DFT results

N vacancy in the near-interface region of SiO2 on polar-face Al0.25Ga0.75N, 3.2 Å into the Al0.25Ga0.75N from interface 2, the N face, (000-1), of Al0.25Ga0.75N against SiO2, at a site bonded to 2 Al + 2 Ga
functional: DFT (r2SCAN)
remark: one site in one model; one charge is only metastable; includes a wider rearrangement of the stack; not converged with the cell's size; the same calculation in HSE06 missed its lab check
defect transition level (+1/0) above EV of Al0.25Ga0.75N: 2.98 eV
defect transition level (0/-1) above EV of Al0.25Ga0.75N: 2.95 eV